DFT results

| Formula | Space group | System | Theory | Result |
|---|---|---|---|---|
| Cd1 Pb3 S2 Se2 | R3m | under uniaxial strain of -1.5% in the [11-20] direction | r2SCANh+SOC | volume per atom 26 Å³/atom |
| Al1 Ge1 P1 | R3m | - | SevenNet-0 (machine-learned potential) | bulk elastic modulus 75 GPa |
| Pt4TiGa3Ge4 | P-43m | - | r2SCAN meta-GGA | near-Fermi-level density of states (DOS, window half-width ≈ 0.4 eV) 0.343 states/eV per atom |
| HfPt3S8 | P-3m1 | -1.5% biaxial strain in the (0001) plane | GGA-PBEsol | calculated energy band gap 0.3 eV |